Formula & System & Functional & Remark & Result \\
\hline
SiHMe3 adsorbed on α-cristobalite SiO2(101) with 2.4 OSiMe3 and 2.4 OH per nm² & associative (non-dissociative) adsorption at 0.61 nm⁻² & r²SCAN+rVV10 & distant slab atoms move, so it may depend on the cell's size; one of several forms of this termination & adsorption-induced deformation energy of the surface 0.02 eV; E_def(adsorbate) 0.01 eV; interaction energy (E_int) of the distorted fragments, adsorbate and surface -0.41 eV; nonlocal dispersion contribution to the adsorption energy -0.31 eV \\
BH₃ on the Ru(0001) surface covered by one monolayer of H occupying fcc threefold hollows & associative (non-dissociative) adsorption at 0.99 nm⁻² & r²SCAN+rVV10 & a bond of the surface opens & adsorption-induced deformation energy of the surface 0.93 eV; E_def(adsorbate) 2.44 eV; interaction energy (E_int) of the distorted fragments, adsorbate and surface -5.03 eV; nonlocal dispersion contribution to the adsorption energy -0.21 eV; change in zero-point energy upon adsorption 0.11 eV; maximum adsorbate vibrational wavenumber (harmonic approximation) 2442 cm^-1 \\
GaEt3 adsorbed on hydroxylated monoclinic ZrO2(-111), with 4.5 bridging OH per nm² & associative (non-dissociative) adsorption at 0.75 nm⁻² & r²SCAN+rVV10 & a bond of the surface opens & adsorption-induced deformation energy of the surface 0.64 eV; E_def(adsorbate) 0.49 eV; interaction energy (E_int) of the distorted fragments, adsorbate and surface -2.72 eV; nonlocal dispersion contribution to the adsorption energy -0.55 eV \\
Mo(CO)₆ on the fully Si–CH₃ terminated Si(111) surface & associative (non-dissociative) adsorption at 0.87 nm⁻² & r²SCAN+rVV10 & - & adsorption-induced deformation energy of the surface 0.00 eV; E_def(adsorbate) 0.00 eV; interaction energy (E_int) of the distorted fragments, adsorbate and surface -0.34 eV; nonlocal dispersion contribution to the adsorption energy -0.27 eV \\
NH3 adsorbed on Cu(100), with half a layer of Cl in fourfold hollows (c(2×2)) & associative (non-dissociative) adsorption at 0.99 nm⁻² & r²SCAN+rVV10 & - & adsorption-induced deformation energy of the surface 0.00 eV; E_def(adsorbate) 0.00 eV; interaction energy (E_int) of the distorted fragments, adsorbate and surface -0.17 eV; nonlocal dispersion contribution to the adsorption energy -0.10 eV; change in zero-point energy upon adsorption 0.02 eV; maximum adsorbate vibrational wavenumber (harmonic approximation) 3588 cm^-1 \\
EtOH adsorbed on fluorinated β-Ga2O3(010), with 2.9 terminal F and 8.7 bridging F per nm² & associative (non-dissociative) adsorption at 0.73 nm⁻² & r²SCAN+rVV10 & the surface is metastable, as it has a lower form & adsorption-induced deformation energy of the surface 0.48 eV; E_def(adsorbate) 0.09 eV; interaction energy (E_int) of the distorted fragments, adsorbate and surface -2.52 eV; nonlocal dispersion contribution to the adsorption energy -0.26 eV \\
HfF₄ on bare alpha-MoO₃(010) & associative (non-dissociative) adsorption at 0.77 nm⁻² & r²SCAN+rVV10 & - & adsorption-induced deformation energy of the surface 0.08 eV; E_def(adsorbate) 0.16 eV; interaction energy (E_int) of the distorted fragments, adsorbate and surface -1.16 eV; nonlocal dispersion contribution to the adsorption energy -0.32 eV; change in zero-point energy upon adsorption 0.02 eV; maximum adsorbate vibrational wavenumber (harmonic approximation) 669 cm^-1 \\
CoCp2 adsorbed on 4H-SiC(0001), with one OH on each top Si atom & coverage 1.02 per nm², intact & r²SCAN+rVV10 & the gap nearly closes, so it's sensitive to the cell and method; an idealized termination & adsorption-induced deformation energy of the surface 0.02 eV; E_def(adsorbate) 0.00 eV; interaction energy (E_int) of the distorted fragments, adsorbate and surface -0.53 eV; nonlocal dispersion contribution to the adsorption energy -0.39 eV \\
atomic oxygen adsorbed on the clean (111) facet of Rh & surface concentration 1.01E14 cm-2 & r²SCAN+rVV10 & - & adsorption-induced deformation energy of the surface 0.17 eV; interaction energy (E_int) of the distorted fragments, adsorbate and surface -5.24 eV; nonlocal dispersion contribution to the adsorption energy -0.11 eV; change in zero-point energy upon adsorption 0.08 eV; maximum adsorbate vibrational wavenumber (harmonic approximation) 529 cm^-1 \\
SiH3(NEt2) adsorbed on TiN(111), with a full layer of NH in the places of the next N & associative (non-dissociative) adsorption at 1.08 nm⁻² & r²SCAN+rVV10 & an idealized termination & adsorption-induced deformation energy of the surface 0.01 eV; E_def(adsorbate) 0.02 eV; interaction energy (E_int) of the distorted fragments, adsorbate and surface -0.61 eV; nonlocal dispersion contribution to the adsorption energy -0.43 eV \\
C2H6 adsorbed on bare Ir(111) & coverage 0.98 per nm², intact & r²SCAN+rVV10 & - & adsorption-induced deformation energy of the surface 0.00 eV; E_def(adsorbate) 0.01 eV; interaction energy (E_int) of the distorted fragments, adsorbate and surface -0.36 eV; nonlocal dispersion contribution to the adsorption energy -0.25 eV \\
SiCl2 adsorbed on hydroxylated anatase TiO2(001), with 4.7 terminal OH per nm² & coverage 0.78 per nm², intact & r²SCAN+rVV10 & the gap nearly closes, so it's sensitive to the cell and method; the real surface's reconstruction is left out; a bond of the surface opens & adsorption-induced deformation energy of the surface 4.80 eV; E_def(adsorbate) 0.08 eV; interaction energy (E_int) of the distorted fragments, adsorbate and surface -8.24 eV; nonlocal dispersion contribution to the adsorption energy -0.29 eV; change in zero-point energy upon adsorption 0.10 eV; maximum adsorbate vibrational wavenumber (harmonic approximation) 910 cm^-1 \\